Crystal  Symmetry  System  Functional  Resistivity times mean free path, ρλ (mean over directions) [10⁻¹⁶ Ω m²]  Resistivity times mean free path, ρλ (in the basal plane) [10⁻¹⁶ Ω m²]  Resistivity times mean free path, ρλ (along c) [10⁻¹⁶ Ω m²]
CoIr  #164  superlattice, 2/2 stacking  DFT (PBEsol)  6.252  5.990  6.849
L10 NiPd  #123  superlattice, 1/1 stacking  DFT (PBEsol)  4.437  4.373  4.570
CoPd  #187  superlattice, 3/3 stacking  DFT (PBEsol)  7.333  5.909  14.16